Computed values

- Cu4O3 (I41/amd): r²SCAN lead of the lowest order, collinear or not, over parallel spins 30 meV per magnetic atom
- Y₂MnOs₃ (P6₃/mmc): r²SCAN lead of the lowest order, collinear or not, over parallel spins 60 meV per magnetic atom
- ScFe₆Al₆ (Immm): r²SCAN lead of the lowest order, collinear or not, over parallel spins 0.0 meV per magnetic atom
- Mn₂FeGe₃ (Cmmm): r²SCAN lead of the lowest order, collinear or not, over parallel spins 0.0 meV per magnetic atom